Computed values

We ran HSE06 on r²SCAN geometries on an O atom (bonded to 2 In and 2 Zn; 3.51 Å from the defect) at an O vacancy holding one H (charge -1; as H on metal; the missing O was bonded to 1 In, 1 Ga and 1 Zn; nearest metals Zn at 1.6 Å, In at 2.0 Å, Ga at 2.5 Å, Zn at 3.1 Å and Zn at 3.5 Å) in amorphous InGaZnO4 quenched at 270 K/ps (remark: such values missed their lab check; a learned potential made the glass; it may ionize in a larger cell; metals trap two of the electrons, and in HSE06 such forms are almost never as stable as charge +1; includes a lasting rearrangement of the glass) and found that its quadrupole coupling C_Q of ¹⁷O is 3.14 MHz.
We ran r²SCAN with HSE06 band edges on vanadium (V, which isn't a vacancy) on Si's site in 3C-SiC (F-43m) (remark: a further charge may be stable; this method missed its lab check) and found that its highest stable charge is 1 e and its lowest stable charge is 0.00 e.
We ran rev-vdW-DF2 on AlClI2 adsorbed on Al/Ni-terminated NiAl(110) (remark: this method missed its lab check; a pose with a barely broken bond is lower; some starts fell apart, so it may be short-lived) and found that its adsorption energy (negative if bound) is -1.94 eV and its formation energy (against Al(s), HCl(g), HI(g) and H2(g)) is -4.74 eV.
When interstitial C in α-Si3N4 (P31c, no. 159) is calculated with DD-RSH-CAM, the distance from the C atom to its nearest neighbour, N (charge +4) is 1.30 Å, the distance from the C atom to its nearest neighbour, N (charge +2) is 1.26 Å, the distance from the C atom to its nearest neighbour, N (charge +1) is 1.22 Å, the distance from the C atom to its nearest neighbour, N (charge 0) is 1.26 Å, the distance from the C atom to its nearest neighbour, N (charge -1) is 1.35 Å and the distance from the C atom to its nearest neighbour, N (charge -2) is 1.54 Å.
We ran rev-vdW-DF2//r²SCAN+rVV10 on the removal of one surface atom as H2O(g) on initially bare monoclinic HfO2 (-111) surface at a HBr coverage of 3.1 nm⁻² (1.31 nm² surface cell) (remark: not checked against measurements; a rebuilt layer, which a real surface needn't reach; an upper bound) and found that its removal energy (at the easiest site found, with any ligands taken from the surface) is 1.26 eV.
We ran a mean-field microkinetic model on RPBE//rev-vdW-DF2 (worse than guessing on published processes) on thermal ALD of CuAl2 on Al-terminated θ-CuAl2(001) from [Cu(Me-amd)]2, then AlCl3, then H2 (doses: 10 Pa for 2 s then 100 Pa for 10 s then 100 Pa for 10 s, with 5 s purges, Me-amd: N,N'-dimethylacetamidinate) (remark: this model missed its lab check; growth from the precursor alone may be false; the precursor already loosens a ligand as it lands; the model has no sink for the precursor's carbon, so any that stays limits growth; saturation is unsure, as dense layers rebuild the surface; no growth of CuAl2; that may be false, as this functional puts deposition too far uphill) and found that its net Al growth per cycle (400 °C) is -0.060 atoms/nm² and its net Cu growth per cycle (400 °C) is -0.031 atoms/nm².
We ran transition-state theory on optB88-vdW//r²SCAN+rVV10 on the reaction O-H* + MoO2Cl2 → O-MoO2Cl* + HCl at a full inhibitor layer of 1,2,4-triazole (bound by triazole + OH* → C2H2N3* + H2O; 3.4 per nm²) on amorphous SiO2 surface with an OH density of 4.1 nm⁻² (lateral cell area 1.45 nm², under 10 Pa of gas) (remark: not checked against measurements; one patch of a glass that a learned potential made; the slab has a lower form; with estimated vibrations) and found that its log10 of the net rate per site in s⁻¹, ignoring competing reactions (250 °C) is -14.4, its log10 of the net rate per site in s⁻¹, ignoring competing reactions (400 °C) is -11.3 and its log10 of the net rate per site in s⁻¹, ignoring competing reactions (550 °C) is -9.2.
When an isolated [100] nanowire with a diameter of 0.87 nm, made of PtAl (P213, no. 198) (periodic Al10Pt10 cell of 20 atoms, current parallel to the wire at 300 K, weighted by atomic-sphere projections) is calculated with r²SCAN, the share of the ballistic conductance (on the undercoordinated atoms) is 87.0 %.
When a pair made of In at a substitutional site and a Si self-interstitial in diamond cubic Si (charge 0, spin 1/2, about Cs symmetry, nucleus: Si with 4 Si at 2.36 to 2.37 Å, 4.72 Å from the atom with the most spin) is calculated with PBEsol on HSE06 geometries (remark: probably depends on the cell's size; the isotropic part lacks core polarization), the isotropic ²⁹Si hyperfine coupling a is -71.7 MHz and the axial ²⁹Si hyperfine coupling b (A∥ = a + 2b) is -1.13 MHz.
When the metathesis reaction TaF5 + SiH2I2 → TaF4I + SiH2FI in the gas phase is calculated with ωB97X-D3(BJ), the Ta-F distance (reacting bond in the first reactant) is 1.85 Å, the Ta-F Mayer bond order (reacting bond in the first reactant) is 1.07, the Hirshfeld charge on the Ta in the first reactant is 1.04 e, the Si-I distance (reacting bond in the second reactant) is 2.41 Å, the Si-I Mayer bond order (reacting bond in the second reactant) is 1.18 and the Hirshfeld charge on the Si in the second reactant is 0.24 e.
When the reaction RuO4 → RuO3* + O* on clean Ru(0001) surface (1.01 nm² supercell) is calculated with r²SCAN+rVV10 (remark: not checked against measurements; other bonds change too; the path was followed in a higher electronic state), the reaction energy (from the separated reactants to the adsorbed products, with the surface annealed) is -5.64 eV.
When a C atom (in C6H18HfN3; bonded to 3 H and N; one of 6 alike) of the adsorbed product of the step O-H* + Hf(NMe2)4 → O-Hf(NMe2)3* + HNMe2 on GaAs (110) face with all top gallium sites singly occupied by OH and all top arsenic sites singly occupied by hydrogen (surface coverage 0.74 nm⁻²) is calculated with r²SCAN ΔSCF on r²SCAN+rVV10 geometries (remark: not checked against measurements; the surface is metastable, as it has a lower form; the product may have lower forms), the core-level C 1s binding-energy shift (relative to C bonded to 3 H and N in gaseous Hf(NMe2)4) is -0.88 eV, the initial-state part of the C 1s shift (relative to C bonded to 3 H and N in gaseous Hf(NMe2)4) is 0.22 eV and the final-state (screening) part of the C 1s shift (relative to C bonded to 3 H and N in gaseous Hf(NMe2)4) is -1.10 eV.
When dissociative ionization of gaseous WO2(OH) to WO2⁺ + OH + 2e⁻ by electron impact is calculated with CCSD(T)//ωB97X-D3(BJ) (remark: not checked against measurements), the thermochemical threshold energy at 0 K is 13.91 eV.
We ran ωB97X-D3(BJ) on gaseous CO(OH)2⁺ (doublet, cation of: carbonic acid) and found that its Hirshfeld spin population on the C atom is 0.04 and its Hirshfeld spin population on the O atom that bears no H is 0.88.
When H-decorated In vacancy near the interface of amorphous HfO2 on amorphous In3GaZn2O8 (3.2 Å into the a-In3GaZn2O8 from interface 1) is calculated with HISS (remark: one site in one model; a metastable level in HSE06; the glass itself may hold the carrier; the same calculation in HSE06 missed its lab check), the transition level above valence band of amorphous In3GaZn2O8 (0/-1) is 2.29 eV.
When InGaZnO4 (R3m) containing 3.1×10²¹ cm⁻³ of Nb_Zn defects (25% of Zn sites) (gallium and zinc occupying different crystal layers, neutral dopant superlattice, r2SCAN cell parameters of the undoped host, SOC excluded) is calculated with LAK on r²SCAN geometries (remark: the same calculation in HSE06 missed its lab check), the optical effective mass of the electrons is 0.650 m_e and the unscreened plasma energy is 2.55 eV.
We ran LAK on r²SCAN geometries on InGaZnO4 (R3m) containing 1.4×10²¹ cm⁻³ of Nb_In defects (11.1% of In sites) (non-SOC calculation, crystal with distinct Ga and Zn layers, ordered array of charge-neutral dopants, local symmetry C_s, undoped lattice constants from r2SCAN) (remark: not checked against measurements; another form is close in energy, and other methods may prefer it) and found that its mean energy of the lowest minority-spin Nb d level in the conduction band (above the valence band edge) is 3.82 eV, its bottom of the lowest minority-spin Nb d level in the conduction band (above the valence band edge) is 3.72 eV, its top of the lowest minority-spin Nb d level in the conduction band (above the valence band edge) is 3.94 eV, its filling of the lowest minority-spin Nb d level in the conduction band is 0.0 % and its share on Nb of the lowest minority-spin Nb d level in the conduction band is 71 %.
When an In atom (bonded to 5 O; to 6 O without the defect; 2.49 Å from the defect) at an O vacancy holding one H (charge +1; as H on metal; the missing O was bonded to 2 In, 1 Ga and 1 Zn; nearest metals Ga at 2.0 Å, In at 2.3 Å, In at 2.5 Å, Zn at 2.5 Å and In at 3.4 Å) in In-Ga-Zn oxide (amorphous, 5:1:3 metal atomic ratio) is calculated with r²SCAN (remark: such values missed their lab check, which had only other elements; a learned potential made the glass), the quadrupole coupling C_Q of ¹¹⁵In is 145 MHz and the field-gradient asymmetry η is 0.81.
When diffusion of the O self-interstitial in bulk corundum Al2O3 (charge state -2) is calculated with GGA-PBEsol (remark: not checked against measurements; no finite-size charge correction), the migration barrier is 0.50 eV.
We ran ωB97M-V/SMD//B3LYP-D4 with 12 explicit outer waters on the [Ru(HO2)(H2O)5]²⁺ complex in water (octahedral, doublet, ligand bound by 1 O, protonated at O; ligand, in any protonation state: peroxide) and found that its total intrinsic atomic orbital charge on the outer waters is 0.71 e.
We ran HSE06 + Boltzmann transport with a constant mean free path on CdMo6Se8 (R-3) (r2SCAN structure) (remark: not checked against measurements) and found that its transverse orbital magnetoresistance Δρ/ρ (averaged over three axes, with field times mean free path at 100 T nm) is 2.5 %, its transverse orbital magnetoresistance Δρ/ρ (averaged over three axes, with field times mean free path at 1000 T nm) is 69 %, its longitudinal orbital magnetoresistance Δρ/ρ (averaged over three axes, with field times mean free path at 100 T nm) is 1.3 % and its longitudinal orbital magnetoresistance Δρ/ρ (averaged over three axes, with field times mean free path at 1000 T nm) is 22 %.
We ran ωB97M-V//ωB97X-D3(BJ) on formation of the OH⁺ fragment ion via e⁻ + In(OH) → In + OH⁺ + 2e⁻ in the gas phase (remark: not checked against measurements) and found that its thermochemical threshold energy at 0 K is 16.97 eV.
When the band of the umbrella of GeH3 bonded to Si (one mode per cell) at the reacting site after the step GeH4(g) → GeH3* + H* (at the two atoms of one dimer (bare Si and bare Si)) on clean Si0.75Ge0.25(001)-2×1 (cell area 2.4 nm²) is calculated with rev-vdW-DF2 (remark: the product may have lower forms), the harmonic wavenumber is 745 cm-1.
When the reaction Ru(EtCp)(dmpd) → C14H19Ru* + H* (by C-H scission; Ru(EtCp)(dmpd) = (2,4-dimethylpentadienyl)(ethylcyclopentadienyl)ruthenium) on bare Cu(111) (0.88 nm² cell) is calculated with rev-vdW-DF2//r²SCAN+rVV10 (remark: not checked against measurements), the reaction energy (from the separated reactants to the adsorbed products) is -0.49 eV.
We ran HSE06 on r²SCAN geometries on an O atom (bonded to 1 In and 2 Ga; 2.97 Å from the defect) at an O vacancy holding one H (charge +1; as H on metal; the missing O was bonded to 1 In, 1 Ga and 2 Zn; nearest metals Ga at 1.7 Å, Zn at 2.1 Å, Zn at 2.3 Å, In at 2.8 Å and Ga at 3.5 Å) in amorphous In-Ga-Zn oxide (In:Ga:Zn = 1:3:2) (remark: such values missed their lab check; a learned potential made the glass) and found that its quadrupole coupling C_Q of ¹⁷O is 5.60 MHz.
When wurtzite ZnO with Mg on 33.3% of the cation sites ((0001) film at -3% biaxial strain, one quasi-random Zn32Mg16O48 cell, uniform polarization reversal through the layered hexagonal structure) is calculated with HSE06 on r²SCAN+rVV10 geometries, the theoretical band gap (at the transition state) is 3.06 eV.
When the gas-phase reaction GaCl3(SMe2) → GaCl3 + Me2S is calculated with a collision-limit estimate on PBE0-D3(BJ) (remark: not checked against measurements), the log10 of an upper bound on the high-pressure rate constant in s⁻¹ (200 °C) is 5.3, the log10 of an upper bound on the high-pressure rate constant in s⁻¹ (300 °C) is 7.5 and the log10 of an upper bound on the high-pressure rate constant in s⁻¹ (400 °C) is 9.0.
We ran r²SCAN on a Zn atom (bonded to 4 O; 3.60 Å from the defect) at an O vacancy (charge +2; the missing O was bonded to 2 Ga and 1 Zn; nearest metals Zn at 2.6 Å, Ga at 3.0 Å, Zn at 3.1 Å, Ga at 3.1 Å and In at 3.1 Å) in In-Ga-Zn oxide (amorphous, 1:1:4 metal atomic ratio) (remark: such values missed their lab check; a learned potential made the glass; includes a lasting rearrangement of the glass) and found that its quadrupole coupling C_Q of ⁶⁷Zn is 13.4 MHz and its field-gradient asymmetry η is 0.88.
We ran HSE06 on r²SCAN geometries on an O atom (bonded to 1 In and 2 Ga; 2.82 Å from the defect) at an O vacancy holding one H (charge +1; as H on metal; the missing O was bonded to 2 In and 1 Ga; nearest metals In at 1.8 Å, In at 2.0 Å, Ga at 2.8 Å, In at 3.6 Å and Ga at 3.7 Å) in amorphous oxide of In and Ga in the atomic ratio 1:1 (remark: such values missed their lab check; a learned potential made the glass; includes a lasting rearrangement of the glass) and found that its quadrupole coupling C_Q of ¹⁷O is 6.24 MHz.
When a ferroelectric Pca2_1 Hf0.5Zr0.5O2(001) film sandwiched between W(110) electrodes under short-circuit conditions (8 cation planes thick, ordered alloy, at -1% biaxial strain, bcc W strained to fit the film, abrupt single-domain model, polarization counted from cubic fluorite, planes counted from the interface that the polarization points away from) is calculated with r²SCAN+rVV10 (remark: not checked against measurements), the mean cation Bader charge in cation plane 7 is 2.66 e and the mean cation Bader charge in cation plane 8 is 2.28 e.
We ran ωB97M-V//ωB97X-D3(BJ) on the gas-phase dissociative ionization e⁻ + HfCl3(OtBu) → HfCl3⁺ + OtBu + 2 e⁻ (remark: not checked against measurements) and found that its thermochemical threshold energy at 0 K is 13.31 eV.
When a Sb dopant on an Al site in yttrium aluminum garnet (Y3Al5O12) (substitutional 16a site bonded to 6 O, mean bond length at the site 1.92 Å, chemical-potential limit that minimises the formation energy, μ_Sb − μ_Sb(elemental) = -0.47 eV, μ_Al − μ_Al(elemental) = -5.13 eV) is calculated with r²SCAN with HSE06 band edges (remark: not checked against measurements), the formation energy with Fermi level at valence band top (charge +2) is -5.39 eV, the formation energy with Fermi level at valence band top (charge +1) is -0.98 eV, the formation energy with Fermi level at valence band top (charge 0) is 2.87 eV and the formation energy with Fermi level in mid gap is 0.87 eV.